First-principles data

indium lead nitride (InPb2N) (space group #194); r2SCAN meta-GGA; DOS within ~0.2 eV of EF 0.414 states/eV per atom